First-principles data

GGA-PBEsol gives Cl substituting for O in TiVO3 (space group R-3) (1 in 24) a net spin magnetic moment per cell of 0.995 μ_B and a max. atomic spin moment m_s of 1.552 μ_B.
GGA-PBEsol gives the (110) face of W₂Ti₂C₃ (space group C2/m) (8.7 Å thick film) an electronic DOS in a window of about ±0.2 eV centered on the Fermi energy of 0.539 states/eV per atom.
r²SCAN gives Hg substituting for Al in KAg2AlF6 (space group R-3) (1 in 4) a net spin magnetic moment per cell of 1 μ_B and a max. atomic spin moment m_s of 0.161 μ_B.
GGA-PBEsol gives the (110) surface of MgNbCo2 (space group P4/mmm) (6.4 Å film) a total magnetic moment per atom of 0.00 μ_B/atom.
r²SCAN predicts that Se_{As} in MgBaAsH (space group P3m1) (substituted fraction x = 1/9) has a lattice parameter along the a axis of 4.487 angstrom, a lattice parameter c of 5.231 angstrom, a ⟨d_NN⟩ (dopant site, 3-fold coordination) of 2.687 angstrom and a per-atom volume change ΔV/V_0 of 1.326 %.
HSE06 predicts that the (10-10) face of Mo₃V₃Si₂ (space group R32) (7.8 Å thick film) has an electron work function of 4.16 eV.
optB86b-vdW predicts that ordered Ta₀.₅Nb₀.₅Te₄ (space group P422) (remark: doubtful: the cell and its end members may not have kept one structure) has a TaTe₄–NbTe₄ mixing energy (P4/mcc endmembers as reference) of -0.876 meV per atom.
r²SCAN predicts that the (100) surface of SrAgCu (space group I-4m2) (4.3 Å film) has a surface formation energy of 0.81 J/m^2.
r2SCAN+rVV10 gives the (11-20) face of ordered Mg₀.₂₅Zn₀.₇₅Te (space group P3m1) (6.5 Å thick film) an ionisation energy of 5.81 eV.
HSE06 gives the (100) face of TiWSiGe₃ (space group C2) (10.5 Å thick film) (remark: doubtful: it includes the strain energy of another functional's geometry) a surface formation energy of 1.60 J/m^2.
r2SCAN+D3(BJ)-ATM gives a sheet of Hf4ZrSTe9 (space group Cm) (2 layers) an electronic DOS in a window of about ±0.2 eV centered on the Fermi energy of 0.147 states/eV per atom.
HSE06 predicts that GaAlSr₃As₄ (space group C2) has an average volume per atom of 27.0 Å3/atom.
vdW-DF2 predicts that the (100) face of Tc₂P₃ (space group C2/m) (15.3 Å thick film) has an electronic DOS in a window of about ±0.2 eV centered on the Fermi energy of 0.447 states/eV per atom.
LDA predicts that the (001) face of ZnTi₂O (space group Cmcm) (6.2 Å thick film) has an electron work function of 3.87 eV.
GGA-PBEsol predicts that Se substituting for O in Rb2HgO2 (space group I4/mmm) (1 in 18) has a calculated widest DOS gap near the Fermi level E_F of 2.157 eV and a calculated ε(lowest unoccupied) − ε(highest occupied) of 2.157 eV.
SevenNet-l3i5 (machine-learned potential) predicts that Bi₂CoLa₄ (space group I4/mmm) has an E_form of -0.69 eV/atom.